## missing N atom near the interface of an Al₂SiO₅ film on GaN(0001), 6.2 Å into the GaN from interface 2, the N face, (000-1), of GaN against Al2SiO5, total charge +1, reaction: the N vacancy + H2 → 2 H on its cations
HISS results
remark: one path at one site in one model; the H2 is bound to the site; not checked against measurements
reverse barrier: 2.12 eV

## an extra S atom in amorphous WN, in one cell, at the highest saddle of the easiest endless path, with nearby atoms N 2.17, W 2.25, W 2.26, W 2.58, W 2.64, W 2.84 Å away, without zero-point energy
PBEsol on rescaled r2SCAN geometries results
remark: not checked against measurements; the glass itself settled at a site, which makes this unsure; a most stable site has a host atom moved to another place, and a lower one may have been missed; an unconverged hop may be higher; for H in metallic glasses such barriers are mostly above the measured ones; a learned potential made the glass
activation energy of the diffusion coefficient: 4.19 eV

## an extra W atom in amorphous LaAlO3, charge +6, Fermi level at mid-gap, mean over cells' lowest sites
r2SCAN results
remark: not checked against measurements; a learned potential made the glass
dissolution energy relative to bulk W: 2.11 eV
incorporation energy relative to an isolated W atom: -5.82 eV

## (111)-oriented Si slab terminated with one H per top atom and then given 0.9 I-for-H substitutions per nm², recoil ejection of I from the surface, kick along the outward normal to the I atom, which has 1 I-Si bond to the surface and is outermost, 1.15 nm² cell at 0 K
r2SCAN molecular dynamics results
remark: this method missed its lab check on differences between elements' cohesive energies
critical recoil energy: 4.09 eV
threshold recoil energy divided by the unrelaxed removal energy: 1.32

## amorphous indium gallium zinc oxide with an atomic ratio of In:Ga:Zn = 1:4:1, O atom (bonded to 3 Ga; 1.99 Å from the defect) at an O vacancy holding one H (charge -1; as H on metal; the missing O was bonded to 1 In and 3 Ga; nearest metals Ga at 1.8 Å, Ga at 2.0 Å, In at 2.5 Å, Ga at 2.5 Å and Ga at 3.1 Å)
HSE06 on r2SCAN geometries results
remark: such values missed their lab check; a learned potential made the glass; metals trap two of the electrons, and in HSE06 such forms are almost never as stable as charge +1
C_Q (e²qQ/h) of ¹⁷O: 5.33 MHz

## clean TiN(100), surface Ti atom (bonded to 5 N, and to N of the adsorbate; 0.3 Å above the adsorbate-free surface's top heavy atom) beside the adsorbed product of the step SiH3* → SiH2* + H* (earlier: SiH3(NiPr2) dissociates at its bond to NiPr2), coverage 0.86 per nm²
r2SCAN ΔSCF on r2SCAN+rVV10 geometries results
remark: its lab check passed, but had no case like this; the product may have lower forms
ΔBE(Ti 2p3/2) vs. the substrate peak: 0.59 eV
Ti 2p3/2 XPS shift due to initial-state effects, measured from the substrate's own peak: 0.53 eV
final-state (screening) contribution to the Ti 2p3/2 binding energy shift from the substrate line: 0.06 eV

## an extra Rh atom in amorphous SiO2 of ordinary density, built by bond switching, charge +1, mean over cells
r2SCAN results
remark: the glass is a bond-switching model
Q_Bader(Rh) at the initial minimum of the migration path: 0.76 e
total magnetization at the starting point of the migration path: 2 μ_B
nearest-neighbor distance of Rh in the initial state of migration: 2.38 Å
elastic strain energy of the glass network at the start of migration: 0.38 eV

## *H₂O → *OH + *H on (CH₃)₃CN*-precovered Mo(321), 3.0 (CH₃)₃CN* nm⁻², 1.67 nm² cell
harmonic transition-state theory on RPBE//rev-vdW-DF2 results
remark: the layer rearranges into a lower form than its reference; the layer has a lower arrangement that the search missed; counts from the reactant's rearranged layer; the top may be too high, as its layer is in a higher form than the reactant's; the search may have missed a lower arrangement of the layer
log10(k1/s⁻¹), forward step, T = 200 °C: 6.3
log10(k1/s⁻¹), forward step, T = 300 °C: 7.4
log10(k1/s⁻¹), forward step, T = 400 °C: 8.2

## AlN(101̄0) slab with a single H adsorbed on every top-layer N and a single NH₂ on every top-layer Al, band of the symmetric Hf-N stretch of NH2 bonded to Hf (one mode per cell) at the reacting site before the step N-H* + N-Hf(NH2)3* → (N)2Hf(NH2)2* + NH3 (earlier: HfCl4 binds at N-H and loses Cl as HCl, then NH3 replaces the grafted group's Cl with NH2, releasing HCl (three times)), 0.9 nm² cell
rev-vdW-DF2 results
remark: not checked against measurements
infrared band strength per cell for out-of-plane polarisation: 78 km/mol

## interstitial H in amorphous In-Ti oxide (In:Ti = 5:1), 155-atom sample no. 2
r2SCAN results
remark: a learned potential made the glass; the activation energy is too high, to judge by measurements on In-Ga-Zn oxides
long-range migration barrier from the lowest-energy site, charge state +1: 1.46 eV

## Si-terminated CoSi₂(111)/N-terminated TaN(0001) (WC type) coincidence interface with S on the Co site, substituting for Co 1.5 Å from the interface plane, one solute atom per 0.86 nm², matched at 7:12 surface cells, rotated by 10.9°, TaN strained by -2.2% and -2.2%
r2SCAN results
remark: not checked against measurements; an idealized interface, with no sites tried inside the TaN; a lower structure may exist; the clean interface may be only metastable
segregation energy from substitutional solution in the CoSi₂ bulk (negative when the solute is bound): -0.43 eV

## amorphous indium gallium zinc oxide with an atomic ratio of In:Ga:Zn = 3:1:1, O atom (bonded to 3 In and 1 Ga; 2.76 Å from the defect) at an O vacancy holding one H (charge +1; as H on metal; the missing O was bonded to 3 In; nearest metals In at 2.0 Å, In at 2.1 Å, In at 2.3 Å, Zn at 2.8 Å and Ga at 3.3 Å)
LAK on r2SCAN geometries results
remark: such values missed their lab check; a learned potential made the glass; includes a lasting rearrangement of the glass
C_Q (e²qQ/h) of ¹⁷O: 2.72 MHz

## Ta substituted at the Ru position in non-crystalline Ru₅₀Ta₅₀, mean over sites
RPBE on r2SCAN geometries results
remark: not checked against measurements; a learned potential made the glass; only 1 site gave a value; sites were chosen for an easy hop of the host's atom
binding energy with an adjacent ruthenium vacancy, positive when binding is favorable: -0.06 eV

## zinc-blende InP (F-43m), Re on In's site, net spin 1 μB at charge +1 and 0 μB at charge 0
HISS results
remark: this method missed its lab check
transition level ε(1+/0) measured from the VBM: 0.69 eV
transition level ε(1+/0) measured down from the CBM: 1.04 eV

## ordered inverse spinel SnZn₂O₄ (P4₁22, No. 91), substitutional Re impurity at the Sn site
HSE06 results
zero-phonon energy for hole capture at a centre of charge +1: 1.69 eV
reorganisation energy λ for hole capture by a centre of charge +1: 0.94 eV
⟨ħω⟩ (h⁺ capture, initial q = +1): 66 meV
lower bound to the Huang-Rhys S factor for hole capture at a centre in charge state +1: 14.2
crossing-point barrier for nonradiative multiphonon hole capture by the center in charge state +1: 0.15 eV
vertical emission energy for radiative hole capture by the +1 state: 0.75 eV

## parallel bilayer of CdI2-type ZnBr2 on SnS2 midway between AbC AbC and AbC BcA stacking, sites lettered from the bottom, anions in capitals, strained to a common lattice
r2SCAN+rVV10 results
remark: not checked against measurements
energy difference ΔE from the AbC AbC configuration: 13.59 meV per unit cell
d_int (distance between the layers' facing atomic planes): 3.317 Å
ΔV (top vacuum − bottom vacuum): 75.6 mV